r2SCAN meta-GGA gives Mg2O6SiSn [C2/m] (remark: doubtful: the cell and its end members may not have kept one structure) a formation energy referenced to the Cmcm phases of MgSiO3 and MgSnO3 of 49.06 meV per atom.